Calculated properties

compound & method & remark & energy penalty for substitutional occupancy by Re relative to its most stable state there [eV] \\
\hline
rhenium diffusion in bulk face-centered cubic iridium & r²SCAN & this method missed its lab check & 0.00 \\